According to SOGGA, a substitutional Sn impurity at the Co site in CCo₂ in Pnnm (1 in every 16 substituted) has a density of states within about 0.4 eV of the Fermi level of 0.845 states/eV per atom.